Calculations on the (100) surface of Tl2HgGeTe4 (I-42m) (4.2 Å film) with GGA-PBEsol yield an EA of 4.6 eV.

With HISS, we obtain for the (001) facet of gadolinium lutetium oxide (GdLuO3) (Pnma) (5.6 Å film) an EA of 2.1 eV.

Calculations on a CuGePS(11-20) slab (R3m) (9.3 Å film) with SOGGA yield an EA of 4.7 eV.

Calculations on the (100) facet of aluminum sulfide (Al2S3) (C2/m) (22.3 Å film) with HSE yield an EA of 4.2 eV.

With HSE12, we obtain for an AlB3N4(11-20) slab (R3m) (4.0 Å film) an EA of 3.9 eV.

Calculations on a film with its surfaces parallel to the (010) planes of cadmium mercury telluride (Cd2HgTe3) (about 14 Å thick ({110} on the underlying cubic axes), with S for the outermost Te) with TASK yield an EA of 3.9 eV.

With r²SCAN+D3(BJ), we obtain for a Cs2ReFBr5(100) slab (I4mm) (3.7 Å film) (remark: not the ground state) an EA of 3.8 eV.

With r²SCAN+D4, we obtain for a two-dimensional (2D) nanosheet of antimony telluride (Sb2Te3) (P-3m1) (2 layers) an EA of 4.2 eV.

Calculations on the (11-20) surface of Be2HgZnTe4 (P3m1) (8.3 Å film) with HISS yield an EA of 3.2 eV.

Calculations on a Cd2Hg3STe4(010) slab (Cm) (6.8 Å film) with HSE yield an EA of 3.9 eV.

Calculations on a two-dimensional (2D) nanosheet of calcium cadmium iodide (Ca2CdI6) (P-31m) (4 layers) with r²SCAN+rVV10 yield an EA of 3.8 eV.

With HSE, we obtain for the (11-20) facet of cesium yttrium thallium selenide (CsY2TlSe4) (P-6m2) (4.1 Å film) an EA of 2.4 eV.